1. HfNiP in #62: r²SCAN, for the best-conducting or the mean polarisation (remark: above a zero of ε1 at 0.79 eV that is too damped to count) lowest plasmon excitation energy (polarization-averaged or polarized along the best-conducting direction) 20.69 eV
2. Rb3LaF6 in #14: G0W0 with spin-orbit coupling computed E_gap 10.15 eV
3. Zr5InPb3 in #193: DFT (r2SCAN) volume per atom 22.9 Å³/atom
4. SnV3O8 in P1, temperature: 300, mass of: Sn, mass: 50.9: Boltzmann equation in the hybrid HSE06, with Sn's mass set to 50.9 average phonon linewidth-to-frequency ratio at 300 K from the HSE06 Boltzmann transport equation with the mass of one element altered 1.29 %, proportion of lattice thermal conductivity due to interband phonon tunnelling at 300 K (Boltzmann transport, HSE06, modified mass for one element) 4.11 %, Γ_4ph/Γ_total of heat-carrying modes (300 K, BTE, HSE06, modified mass for one element) 2.6 %, phonon mean free path at 50% cumulative lattice thermal conductivity at 300 K (BTE, HSE06, one element's mass changed) 37.3 nm